We ran r2SCAN+rVV10 on K2Ce2HfS6 (space group C2/m) and found that its net spin moment is 0.18 Bohr magnetons per atom.

We ran r2SCAN meta-GGA on Ni7Ge (space group P-6m2) and found that its net spin moment is 0.47 Bohr magnetons per atom.